Simulation summary

P substituting for Si at the coincidence interface of B20 CoSi(001) with Ta-terminated WC-type TaN(0001), most stable site, one solute atom per 1.54 nm², matched at 8:21 surface cells, rotated by 0°, TaN strained by -0.5% and -1.5% | r2SCAN (remark: an idealized interface, with no sites tried inside the TaN; r2SCAN probably overstates its magnetism; the host has moments that may be an artifact; the interface was relaxed in a higher electronic state) | shortest P–Co interatomic distance involving the solute: 2.16 angstrom | shortest P–Ta interatomic distance involving the solute: 2.37 angstrom | shortest P–Si interatomic distance involving the solute: 2.46 angstrom | Bader charge of the phosphorus solute: -0.59 e | Voronoi volume of the P solute: 11.2 Å³